First-principles data

otherwise H-passivated Si(001)-2×1 surface, reaction Si3H8(g) → Si2H5* + SiH3* (dissociative adsorption) at the two atoms of one dimer (bare Si and bare Si), surface cell area 2.36 nm² by HSE06-D3(BJ)//r²SCAN+rVV10 with a ωB97M-V cluster correction (remark: not checked against measurements) → adsorption energy before reaction (negative if bound) -0.77 eV, reaction energy (from the separated reactants to the product) -2.94 eV